First-principles data

| crystal | space group | functional | calculated electronic band gap [eV] |
|---|---|---|---|
| Al1 Cr3 Mn2 S8 | #166 | HSE06 | 2.3 |